{"formula": "Hf3Au2Al4", "sg": "C2/m", "xc": "r2SCAN", "ε″ (interband, 3 eV)": 14, "ε″ (interband, 5 eV)": 11}
{"formula": "CsAmS2", "sg": "R-3m", "xc": "r2SCAN+rVV10", "ε″ (interband, 0.5 eV)": 1.9, "ε″ (interband, 0.75 eV)": 3.6, "ε″ (interband, 1 eV)": 0.67, "ε″ (interband, 1.25 eV)": 0.52, "ε″ (interband, 1.5 eV)": 0.22, "ε″ (interband, 2 eV)": 1.7}